Task: estimate the r2SCAN meta-GGA result for the (101) surface of SrGaAlSe4 (space group P4/nbm) (7.2 Å film).
Answer: ionization energy 5.92 eV

Task: estimate the r²SCAN-L result for the (11-20) surface of SrNiF6 (space group R-3m) (10.7 Å film) (remark: doubtful: it includes the strain energy of another functional's geometry).
Answer: E_surf 0.28 J m⁻²

Q: What does DFT (PBEsol) give for V_Ba⁰ (next to 1 Ge and 3 Si) in Ba₄SiGe (space group R3̄m) (supercell size: 24 atoms, reference: pure elements)?
A: The formation energy E_f is 1.93 eV.

Q: What does HSE06 hybrid DFT give for YAgTeS (space group Cmm2)?
A: The theoretical electronic band gap is 1.26 eV.

Q: What does HSE06 hybrid DFT give for HfZr6Ti5Fe2Se4 (space group Cm)?
A: The theoretical electronic band gap is 0.00 eV.

Q: What does r²SCAN+rVV10 give for V_Pd⁰ (site 1 of 2) in PtPd₃Se₈ (space group C2/m) (36-atom simulation cell)?
A: The mean density of states in a window of roughly ±0.4 eV centred on EF is 0.350 states/eV per atom.

Task: estimate the HSE06 hybrid DFT result for P_C in Y₂CS (space group R3̄m) (substituted fraction x = 1/7).
Answer: theoretical largest spacing between adjacent energy levels near the Fermi level 0.400 eV and theoretical energy separation between the highest filled and lowest empty states 0.000 eV

Q: What does r2SCAN meta-GGA give for Rb₂NbBr₄I₂ (space group I4/mmm)?
A: The cell parameter a is 7.667 Å and the cell parameter along the c axis is 11.20 Å.

Task: estimate the HSE06 hybrid DFT result for a neutral Te vacancy in NiCuTe (space group F-43m) (24-atom cell, from the pure elements) (remark: doubtful: it includes the strain energy of another functional's geometry).
Answer: formation energy E_f 3.46 eV

Q: What does optB88-vdW give for MoSiGe (space group I4mm)?
A: The mean density of states in a window of roughly ±0.4 eV centred on EF is 0.169 states/eV per atom.

Task: estimate the DFT (PBEsol) result for V_Zn⁰ (8-fold site) in Mg₅PtZn₄ (space group P4/mmm) (40-atom simulation cell).
Answer: mean density of states in a window of roughly ±0.4 eV centred on EF 0.312 states/eV per atom

Task: estimate the DFT (PBEsol) result for Hg_Al in In₅AlP₄As₂ (space group Pm) (substituted fraction x = 1/4).
Answer: theoretical largest spacing between adjacent energy levels near the Fermi level 0.421 eV and theoretical energy separation between the highest filled and lowest empty states 0.000 eV

Q: What does DFT (PBEsol) give for the (010) surface of MgCd3Te4 (space group Cm) (6.9 Å film)?
A: The ionization energy is 5.56 eV.

Q: What does HSE06 hybrid DFT give for a neutral Si vacancy (site 2 of 8) in SnGe2Si4 (space group R3m) (42-atom cell, from the pure elements) (remark: doubtful: it includes the strain energy of another functional's geometry)?
A: The formation energy E_f is 1.80 eV.

Q: What does DFT-LDA give for delafossite CuInO2 (space group R-3m)?
A: The theoretical largest spacing between adjacent energy levels near the Fermi level is 0.360 eV and the theoretical energy separation between the highest filled and lowest empty states is 0.360 eV.

Q: What does DFT (PBEsol) give for a (1 0 0)-oriented GdMn₂Si₂ surface (space group I4/mmm) (d_slab = 3.9 Å)?
A: The mean density of states in a window of roughly ±0.2 eV centred on EF is 0.929 states/eV per atom, the spin polarisation of the electronic states near the Fermi level is -26.29 % and the largest single-site spin moment (m_max) is 6.903 μ_B.

Q: What does DFT-LDA give for V_Se⁰ (site 1 of 3) in MgZn₅S₃Se₃ (space group Cm) (supercell size: 36 atoms, reference: pure elements) (remark: doubtful: it includes the strain energy of another functional's geometry)?
A: The formation energy E_f is 3.92 eV.

Q: What does HSE06 hybrid DFT give for a (101̄0)-oriented GdLa₂O₃ surface (space group P3̄m1) (d_slab = 9.2 Å) (remark: doubtful: the result may have an error that comes from the set-up or the analysis)?
A: The largest single-site spin moment (m_max) is 6.997 μ_B.

Q: What does DFT (PBEsol) give for LaCe₅CoSn₂ (space group Amm2)?
A: The E_f is -0.32 eV atom⁻¹.

Q: What does SOGGA give for V_Hf⁰ in HfTa₂NbC₄ (space group Pmm2) (supercell size: 32 atoms, reference: pure elements) (remark: doubtful: it includes the strain energy of another functional's geometry)?
A: The formation energy E_f is 6.54 eV.

Q: What does r²SCAN+D3(BJ) give for an ultrathin sheet of Mg₃Sn₅O₈ (space group Cmm2) (1-layer slab)?
A: The theoretical lowest direct band-gap energy E_dir is 2.391 eV.

Q: What does DFT (PBEsol) give for SrAu₂AlSn (space group P4/nmm)?
A: The mean atomic volume is 22.6 Å3/atom.

Q: What does r2SCAN meta-GGA give for a (1 1 0)-oriented Mg₅AgIn₄ surface (space group P4/mmm) (d_slab = 4.6 Å)?
A: The E_surf is 0.66 J m⁻².

Q: What does r2SCAN meta-GGA give for Ca_Ta (12-fold site) in Ta₃B₂ (space group P4/mbm) (substituted fraction x = 1/18)?
A: The substitution energy E_sub is 4.58 eV.